DFT results

| Compound | Symmetry | Method | Result |
|---|---|---|---|
| cubic MoC | Fm-3m | r²SCAN | G 162 GPa; Young's modulus (Y) 422 GPa |
| LaMg3InAs4 | P3m1 | r2SCAN+rVV10 | E_form -0.90 eV atom⁻¹ |
| orthorhombic MnTiTe2 | Pmna, no. 53 | r2SCAN+rVV10 | E_form -0.62 eV atom⁻¹ |
| orthorhombic FeB7 | Imm2, no. 44 | r²SCAN | density 3.52 g/cm³; energy relative to competing phases 110 meV/atom; cohesive energy 5.96 eV atom⁻¹; total DOS at the Fermi energy 0.08 per eV per atom |